Crystal; Functional; Bond length r(Mo–N) (reactant 1, reacting bond) [Å]; MBO of the reacting Mo–N bond in reactant 1; Hirshfeld partial charge on the Mo atom of the first reactant [e]; d(H–Si) of the reacting bond in the second reactant [Å]; H–Si Mayer bond order in the second reactant (reacting bond)
homogeneous gas-phase reaction of the Mo(N(CH3)2)4 precursor with SiH2Cl2 (silylated product Mo(N(CH3)2)3(SiHCl2), byproduct HN(CH3)2); ωB97X-D3(BJ); 1.93; 0.96; 0.64; 1.47; 0.94